Calculated properties

| Compound | Case | Functional | Remark | Result |
|---|---|---|---|---|
| gas-phase reaction Mo(CO)5(CNMe) → Mo(CO)5 + CNMe | CNMe: methyl isocyanide | a collision-limit estimate on ωB97M(2)//PBE0-D3(BJ) | not checked against measurements | log10 of an upper bound on the high-pressure rate constant in s⁻¹ (200 °C) -2.4; log10 of an upper bound on the high-pressure rate constant in s⁻¹ (300 °C) 1.2; log10 of an upper bound on the high-pressure rate constant in s⁻¹ (400 °C) 3.8 |
| gas-phase reaction LaCp3(PH3) → LaCp3 + PH3 | - | a collision-limit estimate on CCSD(T)//PBE0-D3(BJ) | not checked against measurements | log10 of an upper bound on the high-pressure rate constant in s⁻¹ (200 °C) 11.7; log10 of an upper bound on the high-pressure rate constant in s⁻¹ (300 °C) 12.7 |